polar orthorhombic (Pca21) ZrO2 with Se on 1.56% of the anion sites, stress-free, Zr32O63Se cell by HSE06 hybrid DFT → direction-averaged clamped-strain static permittivity 25.7, static relative permittivity εr along the long axis a at constant strain 21.9, b-axis static k value at fixed strain 27.8, ε33^S (static, polar axis c) 27.4
monoclinic (P21/c) Hf0.5Zr0.5O2 with Mg on 3.12% of the cation sites and compensating vacancies on 1.56% of the O sites, stress-free, one quasi-random Zr16Hf15MgO63 cell by GGA-PBEsol → direction-averaged clamped-strain static permittivity 19.1, smallest principal static relative permittivity, strain-clamped 15.9, intermediate principal component of the static permittivity tensor (clamped) 19.9, largest principal static εr at constant strain 21.6
rutile TiO2 with 1 Si for Ti in 8 formula units, (110) film at 0% biaxial strain, space group C2/m, the ideal rutile cell's axes a ≤ b, single domain at 0 K and fixed strain by GGA-PBEsol (remark: the same calculation in r2SCAN+rVV10 missed its lab check; for one orientation of the dopants; undoped rutile TiO2 comes out much too soft) → avg. static dielectric constant κ 109, out-of-plane static κ 77.0, εa(0) 88.8, b-axis static dielectric constant 88.8, static permittivity εc 149
HfO2:Be (3.12 cat%) in the monoclinic P21/c phase with compensating V_O on 1.56% of sites, coherent with the (111) plane of the polar phase at 0% biaxial strain, in its own most stable orientation, one SQS supercell (Hf31BeO63) by r²SCAN+rVV10 (remark: not checked against measurements; the monoclinic phase is strongly distorted) → direction-averaged clamped-strain static permittivity 23.8, static relative permittivity perpendicular to the film, strain fixed, long axis ~55° and twofold axis ~55° from the normal, normal in its acute angle 20.2, ⟨ε∞⟩ 4.48, smallest principal static relative permittivity, strain-clamped 15.2, intermediate principal component of the static permittivity tensor (clamped) 22.1, largest principal static εr at constant strain 34.3
tetragonal ZrO2 (P42/nmc) whose cation sites are 12.5% Gd and 6.25% Si and whose O sites are 3.12% vacant for charge compensation, fully relaxed, single Zr26Gd4Si2O62 SQS by GGA-PBEsol (remark: the same calculation in r2SCAN+rVV10 missed its lab check; the tetragonal cell is distorted, and is tetragonal only on average) → direction-averaged clamped-strain static permittivity 33.2, smallest principal static relative permittivity, strain-clamped 26.2, intermediate principal component of the static permittivity tensor (clamped) 36.0, largest principal static εr at constant strain 37.3
monoclinic ZrO2 (P21/c) containing Mo substituents at 6.25% of cation sites, with charge neutrality kept by cation vacancies at 3.12% of cation sites, fully relaxed, single Zr29Mo2O64 SQS by HSE06 hybrid DFT → direction-averaged clamped-strain static permittivity 20.5, smallest principal static relative permittivity, strain-clamped 18.2, intermediate principal component of the static permittivity tensor (clamped) 21.3, largest principal static εr at constant strain 22.1
tetragonal (P42/nmc) HfO2 with Mn on 6.25% of the cation sites and compensating vacancies on 3.12% of the O sites, stress-free, one quasi-random Hf30Mn2O62 cell by DFT-LDA (remark: the same calculation in r2SCAN+rVV10 missed its lab check; the tetragonal cell is distorted, and is tetragonal only on average) → direction-averaged clamped-strain static permittivity 27.3, smallest principal static relative permittivity, strain-clamped 23.9, intermediate principal component of the static permittivity tensor (clamped) 26.9, largest principal static εr at constant strain 31.0
tetragonal (P42/nmc) HfO2 with Fe on 12.5% of the cation sites and compensating vacancies on 3.12% of the O sites, stress-free, one quasi-random Hf28Fe4O62 cell by HSE06 hybrid DFT (remark: the same calculation in r2SCAN+rVV10 missed its lab check; the tetragonal cell is distorted, and is tetragonal only on average) → direction-averaged clamped-strain static permittivity 25.6, smallest principal static relative permittivity, strain-clamped 21.9, intermediate principal component of the static permittivity tensor (clamped) 26.4, largest principal static εr at constant strain 28.7
defective CaTiO3 in the perovskite structure with 1 Ca vacancy and 2 Ti-site Nb per 8 f.u., stress-free P1 cell, most stable ordering found, pseudocubic frame with a ≤ b ≤ c, single-domain state at 0 K, strain held fixed by r²SCAN+rVV10 with PBEsol's Born charges and ε∞ (remark: this method missed its lab check; the cell is polar, so this may be a frozen ferroelectric's response; r2SCAN+rVV10 overestimates undoped CaTiO3's permittivity) → avg. static dielectric constant κ 107, εa(0) 128, b-axis static dielectric constant 106, static permittivity εc 87.1
Pca2₁ ZrO2 with 6.25% Al on cation sites, compensated by vacancies on 1.56% of O sites, (111) film, εxx = εyy = +2%, single SQS cell (Zr30Al2O63) by r²SCAN+rVV10 (remark: not checked against measurements; the polar phase is strongly distorted) → direction-averaged clamped-strain static permittivity 29.0, static dielectric constant perpendicular to the film plane at constant strain 30.6, ⟨ε∞⟩ 4.92, static relative permittivity εr along the long axis a at constant strain 21.3, b-axis static k value at fixed strain 30.6, ε33^S (static, polar axis c) 35.2
tetragonal polymorph of ZrO2 (P42/nmc) with cerium replacing 6.25% of the host cations, coherent with the (111) plane of the polar phase at -3% biaxial strain, in its own most stable orientation, one SQS supercell (Zr30Ce2O64) by GGA-PBEsol (remark: the same calculation in r2SCAN+rVV10 missed its lab check; the tetragonal cell is distorted, and is tetragonal only on average) → direction-averaged clamped-strain static permittivity 28.8, static ε^S33 in the film frame, fourfold axis at ~55° to the film normal 25.3, smallest principal static relative permittivity, strain-clamped 17.7, intermediate principal component of the static permittivity tensor (clamped) 29.2, largest principal static εr at constant strain 39.6
t-Hf0.5Zr0.5O2:Sb (P42/nmc) with 18.8% Sb on the cation sublattice and 4.69% charge-compensating V_O on the O sublattice, fully relaxed, single Hf13Zr13Sb6O61 SQS by DFT-LDA (remark: the same calculation in r2SCAN+rVV10 missed its lab check; the tetragonal cell is distorted, and is tetragonal only on average; the cell is held, and may deform if free) → direction-averaged clamped-strain static permittivity 45.0, smallest principal static relative permittivity, strain-clamped 33.0, intermediate principal component of the static permittivity tensor (clamped) 40.9, largest principal static εr at constant strain 61.1